Computed values

1. CoTi4Se8 (C2/m, monoclinic): r²SCAN density 5.51 g/cm³, energy above competing phases -2 meV/atom, cohesive energy 4.56 eV/atom, states at Fermi level 0.35 per eV per atom
2. KAuCd2 (R3m, rhombohedral): r²SCAN density 6.23 g/cm³, energy above competing phases 32 meV/atom, cohesive energy 1.83 eV/atom, states at Fermi level 0.39 per eV per atom
3. Pb15Zr16NbO48 (P1): r²SCAN density 7.74 g/cm³, cohesive energy 6.15 eV/atom
4. Pb8Ge7VF48 (P-1): r²SCAN density 5.73 g/cm³, energy above competing phases 5 meV/atom, cohesive energy 4.22 eV/atom
5. Zr4BN (R-3m, rhombohedral): r²SCAN density 6.17 g/cm³, energy above competing phases 150 meV/atom, cohesive energy 6.43 eV/atom, states at Fermi level 0.69 per eV per atom
6. Cr2NbO8 (C2/m): r2SCAN+rVV10 density 3.61 g/cm³, energy above competing phases 52 meV/atom, cohesive energy 5.48 eV/atom, states at Fermi level 0.18 per eV per atom
7. Ag8CoSn3Te4S8 (Fmm2, orthorhombic): r2SCANh density 5.39 g/cm³, energy above competing phases 96 meV/atom
8. chalcopyrite CdSnP2 (I-42d): r²SCAN density 4.77 g/cm³, cohesive energy 2.95 eV/atom; vs measured: density = 4.86 g/cm³ (chalcopyrite, from lattice constants)
9. BaMg2O3 (Cmc21, orthorhombic): r²SCAN density 4.29 g/cm³, energy above competing phases 90 meV/atom, cohesive energy 5.14 eV/atom
10. IrTe2 (iridium ditelluride) (P-3m1, trigonal): r2SCAN+D4 density 10.14 g/cm³, energy above competing phases 38 meV/atom, states at Fermi level 0.57 per eV per atom; vs measured: density = 10.3 g/cm³ (X-ray density)
11. CdIn4As4Se (R3m, rhombohedral): r2SCAN+rVV10 density 5.60 g/cm³, energy above competing phases 8 meV/atom, cohesive energy 3.11 eV/atom
12. V5AlC2 (Cmcm), no spin: r²SCAN density 5.45 g/cm³, cohesive energy 5.76 eV/atom, states at Fermi level 0.503 per eV per atom